{"formula": "ordered In0.5Ga0.5Sb", "case": "(11-20) surface slab, approximately 9 Å thick", "xc": "PBEsol", "IP [eV]": 4.8}
{"formula": "ordered InCl0.5Br0.5", "sg": "Amm2", "case": "free-standing 2D crystal, 1-layer", "xc": "vdW-DF-cx", "remark": "doubtful", "IP [eV]": 4.9}
{"formula": "Pb1 Se1 Te1 Zn1", "sg": "R3m", "case": "free-standing 2D crystal, 1-layer", "xc": "LDA", "remark": "doubtful", "IP [eV]": 5.8}
{"formula": "Sc2TiSiO7", "sg": "Cm", "case": "(010) surface, 13.2 Å film", "xc": "PBE", "IP [eV]": 6.3}
{"formula": "PbSi3C4", "sg": "P3m1", "case": "(11-20) surface, 8.1 Å film", "xc": "PBEsol", "IP [eV]": 4.2}
{"formula": "BP", "case": "Si substituting for B in a sheet, 1 in 16", "xc": "HSE06", "IP [eV]": 5.4}
{"formula": "Cd1 Cl2", "sg": "R-3m", "case": "free-standing 2D crystal, 1-layer", "xc": "r2SCAN", "IP [eV]": 8.4}
{"formula": "S1 Se1 Sn1", "sg": "P3m1", "case": "free-standing 2D crystal, 3 layers thick", "xc": "r2SCAN+rVV10", "remark": "doubtful", "IP [eV]": 6.2}